- SiP₄O₁₂ (Pbcn): DFT (r2SCAN) formation enthalpy -2.33 eV atom⁻¹
- chalcopyrite SnBeAs₂: hybrid DFT (HSE06) 300 K lattice thermal conductivity (LTC) along a from the Peierls–Boltzmann equation using HSE06 28.23 W m-1 K-1, phononic thermal conductivity κ_ph parallel to the crystallographic b axis at 300 K from the BTE at the HSE06 level 28.23 W m-1 K-1, phonon thermal conductivity along c at 300 K from Boltzmann transport calculations with the HSE06 hybrid functional 24.99 W m-1 K-1, phonon mean free path at 50% cumulative lattice thermal conductivity at 300 K (BTE, HSE06) 253.1 nm, HSE06-BTE average κ_lat at 300 K with no isotope scattering 29.11 W m-1 K-1, fractional four-phonon scattering rate Γ_4/Γ_tot of heat-carrying phonons at 300 K from the HSE06 Boltzmann transport equation (BTE) 7.0 %
- Y₅CSe₄ (I4/m), (001) surface: r2SCAN+rVV10 WF 2.55 eV
- SbTe₅ (P2/m), (10-1) surface: r2SCAN+rVV10 (remark: perhaps lowered by a distortion) surface energy 0.43 J/m^2
- TaNb3In2C2 (P3m1): DFT (r2SCAN) B_0 173 GPa
- 3C-carborundum, (110) surface: DFT (r2SCAN) surface energy 3.19 J/m^2; vs expt.: SiC (phase not stated): mean surface energy 2.8 J/m² (ceramic)
- Rh2O3(II)-type aluminium oxide: r2SCAN+rVV10 density ρ 4.09 g/cc, energy relative to competing phases 98 meV atom⁻¹, E_coh 6.48 eV atom⁻¹; vs expt.: Al2O3 (phase not stated): density 4 g/cm³ (fibre), cohesive energy 3076 kJ/mol (298 K, enthalpy of atomisation at 298.15 K)
- Zr₂Cd₃O₇ (Cmc2₁), (100) surface: DFT (r2SCAN) surface energy 1.02 J/m^2